r2SCAN predicts that the Sc₃ZrAl₈ (0001) surface [R3m, no. 160] (3 Al termination above Zr and, on the other side, Sc termination above Al, Sc, 3 Al and Sc) has an average surface energy of 1.42 J/m² and a tensile surface stress averaged over both faces and all in-plane directions of 1.4 N/m.
r2SCAN gives the MoRu₆Al₅ (0 1 1) surface [Immm, no. 71] (Al termination above Ru, Al, Ru, Al, Ru and Mo and, on the other side, Ru termination above Al, Ru, Al, Ru and Mo) an average surface energy of 2.84 J/m² and a tensile surface stress averaged over both faces and all in-plane directions of 1.8 N/m.
r2SCAN gives the (0001) surface of Ag3Co(CN)6 [P-31m] (ending in half a plane of Ag over 3 N) an average surface energy of 0.37 J/m², an occupied surface-state level above the bulk VBM of 0.15 eV and a tensile surface stress averaged over both faces and all in-plane directions of -0.6 N/m.
r²SCAN+rVV10 gives the Sr₇Bi₃O₂ (1 0 1) surface [I4/mmm, no. 139] (SrO termination above Sr and, on the other side, Sr termination above Bi) an average surface energy of 0.55 J/m² and a tensile surface stress averaged over both faces and all in-plane directions of 1.0 N/m.
r²SCAN+rVV10 predicts that the C₂₀H₁₂FeN₈Pd (0 0 1) surface [P-1, no. 2] (C₂N₂ termination above FePd and, on the other side, 2 H termination above N) has an average surface energy of 0.36 J/m² and a tensile surface stress averaged over both faces and all in-plane directions of 0.1 N/m.
r²SCAN+rVV10 predicts that the (210) surface of Ga3AlSb4 [P-43m] (ending in half a plane of Ga over half a plane of Sb, Ga (out of GaAl) and 2 Sb and, on the other side, ending in Al (out of GaAl) over half a plane of Sb, half a plane of Ga and 2 Sb) has an average surface energy of 0.86 J/m² and a tensile surface stress averaged over both faces and all in-plane directions of 0.4 N/m.
r2SCAN gives the SrMo₆Se₄S₄ (0 0 1) surface [P1, no. 1] (a half-occupied layer of Sr termination above Se and MoSeS and, on the other side, a half-occupied layer of Sr termination above Se and MoS) an average surface energy of 0.54 J/m² and a tensile surface stress averaged over both faces and all in-plane directions of 0.2 N/m.
r2SCAN gives the Ca₂RhCuIn (0 1 1) surface [Imm2, no. 44] (Ca termination above Rh and, on the other side, Ca termination above Cu) an average surface energy of 0.95 J/m² and a tensile surface stress averaged over both faces and all in-plane directions of 0.6 N/m.
r²SCAN+rVV10 predicts that the Mg₃CdSe₄ (1 1 0) surface [P-43m, no. 215] (MgCdSe₂ termination above Mg₂Se₂ and, on the other side, Mg₂Se₂ termination above MgCdSe₂) has an average surface energy of 0.60 J/m², an occupied surface-state level above the bulk VBM of 0.14 eV and a tensile surface stress averaged over both faces and all in-plane directions of 0.2 N/m.
r2SCAN predicts that the (10-10) surface of Co7Ge4 [P-6m2] (ending in CoGe2 over Co2Ge2 and, on the other side, ending in 4 Co over Co2Ge2) has an average surface energy of 1.67 J/m² and a tensile surface stress averaged over both faces and all in-plane directions of 2.2 N/m.
r2SCAN gives the CoSn (0001) surface [P6/mmm, no. 191] (2 Sn termination above Co₃Sn and, on the other side, Co₃Sn termination above 2 Sn) an average surface energy of 1.06 J/m² and a tensile surface stress averaged over both faces and all in-plane directions of 1.5 N/m.
r2SCAN predicts that the Cu₃SnO₄ (1 0 0) surface [Cm, no. 8] (3 O termination above CuO and, on the other side, Sn termination above 2 Cu) has an average surface energy of 0.38 J/m² and a tensile surface stress averaged over both faces and all in-plane directions of 2.1 N/m.
r2SCAN gives the Cu₂InAlSe₃S (0 1 -1) surface [P1, no. 1] (Se termination above Al and, on the other side, Cu termination above S) an average surface energy of 0.51 J/m² and a tensile surface stress averaged over both faces and all in-plane directions of -0.1 N/m.
r2SCAN gives the ScTi₅N₄ (0 0 1) surface [C2/m, no. 12] (Ti termination above N and Ti and, on the other side, Ti termination above Ti and N) an average surface energy of 2.66 J/m² and a tensile surface stress averaged over both faces and all in-plane directions of 0.1 N/m.
r2SCAN predicts that the (111) surface of TmBe13 [Fm-3c] (ending in half a plane of Be over Be and, on the other side, ending in half a plane of Be over 3 Be and Tm) has an average surface energy of 2.61 J/m² and a tensile surface stress averaged over both faces and all in-plane directions of 1.4 N/m.
r2SCAN predicts that the Fe₆GaGe (1 0 0) surface [P4/mmm, no. 123] (4 Fe termination above Fe₂GaGe and, on the other side, Fe₂GaGe termination above 4 Fe) has an average surface energy of 2.15 J/m² and a tensile surface stress averaged over both faces and all in-plane directions of 2.6 N/m.